DFT results

Formula & System & Theory & Remark & Mean ICOHP for F-W pairs where the added F binds to 1 W [eV] & ICOBI-derived mean bond order of F–W bonds formed by added F having 1 W in the first coordination shell \\
\hline
pristine monoclinic WO$_3$(001) slab after swapping 5.5 O atoms per nm² for 2 F atoms each & 1.08 nm² cell & r2SCAN+rVV10 & a rebuilt layer, which a real surface needn't reach; from a provisional projection & -6.66 & 0.77 \\